formula  symmetry  case  method  remark  result
wurtzite AlN  P63mc, no. 186  Sc incorporated on the Al sublattice complexed with B incorporated on the Al sublattice, charge +1, spin 1/2, about Cs symmetry, nucleus: B with 3 N at 1.48 to 1.53 Å, part of the defect, 2.77 Å from the atom with the most spin  HSE06  in a test radical the isotropic part was over 25% off the all-electron value  principal ¹¹B hyperfine value (smallest in size) -0.47 MHz; principal ¹¹B hyperfine value (middle in size) -0.58 MHz; principal ¹¹B hyperfine value (largest in size) 1.52 MHz; core-polarization part of the isotropic ¹¹B hyperfine coupling 0.83 MHz
wurtzite GaN  -  Sc incorporated on the Ga sublattice complexed with Cd incorporated on the Ga sublattice, charge 0, spin 1/2, about Cs symmetry, nucleus: Ga with 4 N at 1.89 to 1.96 Å, 3.92 Å from the atom with the most spin, mean of 2 alike  DD-PBE0 on HSE06 geometries  -  quadrupole coupling eQVzz/h of ⁶⁹Ga -8.44 MHz; net spin on the atom (in its Voronoi cell) -0.001 electrons